Computed values

Formula; Symmetry; Case; Functional; Remark; Result
α-quartz SiO₂; P3₂21, #154; complex formed by arsenic on the silicon site and arsenic on the silicon site, charge +1, spin 1/2, about C1 symmetry, nucleus: Si with 4 O at 1.61 to 1.64 Å, 3.19 Å from the atom with the most spin; DD-PBE0 on HSE06 geometries; this charge is never the stable one; net spin on the atom (in its Voronoi cell) 0.008 electrons
amorphous InGaZnO₄; -; "In atom (neighbours O at 2.03, 2.12 and 2.21 Å; nearest metal Ga at 3.00 Å; 3.94 Å from the defect) with the most spin in its sphere at an O vacancy holding one H (charge 0; as H on metal; the missing O was bonded to 3 In and 1 Zn; nearest metals In at 2.1 Å, Zn at 2.3 Å, In at 2.5 Å, In at 2.8 Å and Ga at 3.0 Å)"; HSE06 on r2SCAN geometries; "a learned potential made the glass; this form is never the stable one in HSE06"; "net s spin on the atom (in its PAW sphere) 0.236 electrons; net p spin on the atom (in its PAW sphere) 0.091 electrons; net d spin on the atom (in its PAW sphere) 0.001 electrons"
hydroxylated (1̄11) surface of monoclinic HfO₂ (2.3 μ1-OH and 2.3 bridging OH per nm²) with 0.8 HCl per nm² adsorbed; -; reaction HCl(g) → HCl(surface, split or whole), 1.31 nm² supercell; RPBE//r2SCAN+rVV10; not checked against measurements; mean reaction energy (from zero up to this coverage) -1.27 eV